Calculated properties

Fe2AlB2 [P4/mbm], (101) surface, 8.8 Å film by HISS (remark: doubtful: it includes the strain energy of another functional's geometry) → specific surface energy 2.89 J m⁻²
YTiF6 [Fm-3m], (001) surface, 4.1 Å film by PBEsol → specific surface energy 0.65 J m⁻²
(001)-oriented orthorhombic MgCdO2 surface [Pmmn, #59], thickness t = 12.8 Å by r²SCAN → specific surface energy 1.36 J m⁻²
(001)-oriented monoclinic Sr2TaN3 surface [C2/c, #15], thickness t = 6.2 Å by SevenNet-l3i5 (machine-learned potential) → specific surface energy 0.81 J m⁻²
(001)-oriented orthorhombic TaVB3 surface [Cmcm, #63], thickness t = 7.6 Å by r²SCAN → specific surface energy 3.25 J m⁻²
(001)-oriented orthorhombic Mg8AuAl2 surface [Immm, #71], thickness t = 7.1 Å by BEEF-vdW → specific surface energy 0.81 J m⁻²
(010)-oriented orthorhombic AgCoF4 surface [Cmmm, #65], thickness t = 10.9 Å by r²SCAN+rVV10 (remark: not the ground state; doubtful: it includes the strain energy of another functional's geometry) → specific surface energy 0.33 J m⁻²
(110)-oriented tetragonal V3Rh2Pt surface [P4/mmm, #123], thickness t = 5.7 Å by r²SCAN+rVV10+SOC → specific surface energy 3.12 J m⁻²
(11-20)-oriented rhombohedral Co3Ni surface [R-3m, #166], thickness t = 4.9 Å by r²SCAN+rVV10 (remark: doubtful: it includes the strain energy of another functional's geometry) → specific surface energy 2.89 J m⁻²
(11-20)-oriented trigonal W2RuIr4Cu surface [P3m1, #156], thickness t = 6.8 Å by r²SCAN → specific surface energy 3.16 J m⁻²
(001)-oriented tetragonal CuIn4 surface [P4/nbm, #125], thickness t = 5.8 Å by PBEsol → specific surface energy 0.48 J m⁻²
(001)-oriented orthorhombic Pd2Al surface [Pnma, #62], thickness t = 7.8 Å by HSE03 (remark: doubtful: it includes the strain energy of another functional's geometry) → specific surface energy 1.70 J m⁻²